Computed values

In4S2Se3Te in Pm, at 1.5 GPa; HSE06+D3(BJ); calculated smallest direct gap: 0.962 eV; median energy of the optical transitions: 4.877 eV
AgC2N3 in Cmcm; HSE06; calculated smallest direct gap: 4.550 eV